HSE06 hybrid DFT gives a Ga dangling bond (backed by three As) with Si in place of the Ga near the interface of Al2O3 on In0.5Ga0.5As(110) (1.1 Å into In0.5Ga0.5As from interface 1 (top (110) face of In0.5Ga0.5As, in contact with Al2O3)) (remark: one site in one model; shallow levels aren't counted) a q(E_F = E_VBM), In0.5Ga0.5As of 1 e and a stable charge state for the Fermi level at the In0.5Ga0.5As conduction band minimum of 0.00 e.